Q: What does r2SCAN + SOC give for Lu1 P2 S6 Tl1 (space group P2<sub>1</sub>, No. 4)?
A: The spin splitting ΔE<sub>VB</sub> is 0.00 meV, the k-linear spin-splitting coefficient of the valence band is 0.07 eV Å, the CB spin splitting is 0.00 meV and the coefficient α of the linear-in-k spin splitting in the conduction band is 0.06 eV Å.

Task: estimate the r2SCAN+U result for Br8 Ce2 In1 (space group C2/m, No. 12).
Answer: formation enthalpy -1.79 eV per atom

Q: What does r2SCAN meta-GGA give for Ga1 Ni2 Se3 (space group Cc, No. 9)?
A: The volume per atom is 20.8 Å³/atom.

Task: estimate the r2SCAN meta-GGA result for O4 Si1 Sr2 (space group Fddd, No. 70).
Answer: Pugh's ratio B/G 3.03, compressional wave velocity 5.62 km s⁻¹, S-wave velocity V<sub>S</sub> 2.69 km s⁻¹, Debye sound velocity v<sub>D</sub> 3.03 km s⁻¹, Debye temperature θ<sub>D</sub> 365 K and κ<sub>L</sub>,min 1.0 W/m-K

Q: What does r2SCAN meta-GGA give for Li3Y2PuSe6 (space group C2/m)?
A: The volume per atom is 23.6 Å³/atom.

Task: estimate the r2SCAN meta-GGA result for Al8 Sr3 Y1 (space group R3m, No. 160).
Answer: number of electrons in occupied 4d states per Y atom 2.2, normalized first moment of the occupied Y 4d projected density of states about E<sub>F</sub> -1.78 eV, number of electrons in occupied 3p states per Al atom 2.4 and normalized first moment of the occupied Al 3p projected density of states about E<sub>F</sub> -2.64 eV

Task: estimate the r2SCAN meta-GGA result for Ag1 Al4 Ge3 Sr2 (space group P-4m2, No. 115).
Answer: average net Bader charge per Sr atom 1.37 e, average net Bader charge per Ag atom -1.49 e, average net Bader charge per Al atom 1.21 e and average net Bader charge per Ge atom -2.03 e

Task: estimate the r2SCAN+U+rVV10 result for Cr1 I6 K2 Tl1 (space group R-3, No. 148).
Answer: effective hole mass parallel to the ab plane 2.1 mₑ and m<sub>h</sub>* (∥ c) 2.0 mₑ